Simulation summary

[DFT-HSE06] Hf2N2Se [P-3m1]: average volume per atom = 14.9 Å³ per atom
[DFT-r2SCAN] Ni2VAl [Fm-3m]: calculated band gap E_g = 0.00 eV [measured: band gap 0 eV (Heusler, a metal, no gap)]